DFT results

compound  symmetry  case  functional  remark  result
Y₂FeC₂ (yttrium iron carbide)  Pnma  -  r²SCAN+rVV10  -  cell volume per atom 15.3 Å3/atom
DyHI2  P63/mmc  -  hybrid DFT (HSE06)  4f levels left out  calculated energy gap 3.65 eV
BaAl₂Te₂Se₂  Cccm  -  hybrid DFT (HSE06)  -  calculated smallest valence-to-conduction band separation at the same k-point 2.97 eV; calculated energy gap including spin-orbit interaction 2.77 eV
V2Si  Pnma  no spin  DFT (r2SCAN)  -  shear elastic modulus 116 GPa; E 292 GPa
kotulskite (PdTe)  P63/mmc  (10-10) surface  RPBE  -  adsorption energy of atomic hydrogen at the GGA-RPBE level 0.25 eV; adsorption energy of atomic sulfur at the GGA-RPBE level 0.63 eV; ΔE_H* − ΔE_S* (RPBE) -0.38 eV
AgMgGaSe₃ (silver magnesium gallium selenide)  C222₁  -  a search for surface states (r²SCAN)  may differ on a face or cut of like energy  calculated total in-gap energy width of surface states 0.00 eV; calculated extension of filled surface states into the gap from the valence band edge 0.00 eV; calculated extent of unoccupied surface states into the band gap 0.00 eV
Ba  Im-3m  (110) surface  RPBE  -  adsorption energy of atomic hydrogen at the GGA-RPBE level -0.495 eV
Sc₂SbS  Pnma  -  r²SCAN+rVV10  -  mass density 4.63 g cm⁻³; energy above the lowest-energy combination of other phases -5 meV atom⁻¹; cohesive energy (E_coh) 5.23 eV per atom; total DOS at the Fermi energy 0.35 per eV per atom
Ta₂Mo₂C₃ (tantalum molybdenum carbide)  C2/m  -  DFT (r2SCAN)  -  γ (most stable face and termination, C-rich limit) 1.87 J/m^2; C-rich-limit work function ϕ of the energetically favoured termination of the easiest-to-form face 3.89 eV
MgCd₄Te₅ (magnesium cadmium telluride)  I-4m2  -  DFT (r2SCAN)  -  bulk elastic modulus 39 GPa
Ba₂Fe₂OS₂F₂(118)  I4/mmm  -  DFT (r2SCAN)  -  specific surface energy 0.68 J/m^2
Zr3PbC2  P63/mmc  -  DFT (r2SCAN)  -  shear elastic modulus 97 GPa; E 238 GPa
Mn-Fe compound Mn₆Fe₇  R-3m  -  DFT (r2SCAN)  -  bulk elastic modulus 117 GPa
defect pyrochlore CsW₂O₆  -  without spin polarization  r²SCAN+rVV10  -  E_f -2.37 eV per atom
Sm₃TmO₆ (samarium thulium oxide)  Ia-3  -  r²SCAN+rVV10  -  E_f -3.84 eV per atom
Ca-Pd compound Ca₆Pd₅  Immm  -  DFT (r2SCAN)  -  cell volume per atom 23.6 Å3/atom